First-principles data

According to HSE06+D3(BJ), trigonal Hf2PtS6 (#164) has a volume of 19.9 Å³/atom.
At the HSE level, orthorhombic MgZn4S3Te2 (#44) (uniaxial strain ε = -1% along [100]) shows a calculated smallest direct gap of 2.051 eV.
According to HSE12s, cubic Gd3GaO (#221) (uniaxial strain ε = -2.4% along [001]) (remark: not the ground state) has a calculated band gap of 0.00 eV.
According to r²SCAN, tetragonal Li2BaHfO4 (#121) has a calculated smallest direct gap of 4.787 eV.
At the PET-OMat-S (machine-learned potential) level, rhombohedral Cd4HgS3Te2 (#160) (applied [11-20]–[1-100] shear of +6.75%) shows an energy relative to the unstrained cell of 7.195 meV/atom and a shear stress of 1.126 GPa.
At the AM05 level, orthorhombic TiV2Ru (#71) shows a density of states within about 0.2 eV of the Fermi level of 0.654 states/eV per atom and a mean Fermi velocity of 4.395 10⁵ m/s.
At the GGA-PBEsol level, KClF2 (P63/mmc) shows an energy of formation of -1.74 eV/atom.
According to DFT-LDA, tetragonal AgCu2I4 (#82) has a calculated band gap of 0.00 eV.
According to HSE, cubic Zr2RuPd (#225) has a lowest optical phonon at the zone centre (negative if imaginary) of 98.77 cm⁻¹.
At the r²SCAN level, trigonal Mg4SnSiO8 (#156) shows a lowest optical phonon at the zone centre (negative if imaginary) of 103.2 cm⁻¹, a mean lattice thermal conductivity at 300 K of 3.018 W/(m K), a lattice thermal conductivity across the c axis at 300 K of 2.715 W/(m K), a lattice thermal conductivity along the c axis at 300 K of 3.625 W/(m K) and a mean lattice thermal conductivity at 300 K with a single isotope of each element of 3.041 W/(m K).
At the PBEsol+D3 level, orthorhombic K2Li4AsSb (#25) shows an energy of formation of -0.58 eV/atom.
According to r²SCAN, cubic NiCuAl2 (#225) has an electron-phonon coupling constant λ of 0.236 and an electrons' mean free path at 300 K of 22.18 nm.